DFT results

Task: estimate the HSE06 result for C on Si's site with added H near the interface of nitrided SiO2 on 4H-SiC(11-20) (6.8 Å from interface 1, 4H-SiC side) (remark: one site in one model; shallow levels aren't counted; the passivant doesn't stay bonded at the defect).
Answer: favored charge state with the Fermi energy at the 4H-SiC VBM 1 e and stable charge state for E_F at the 4H-SiC conduction band minimum -1 e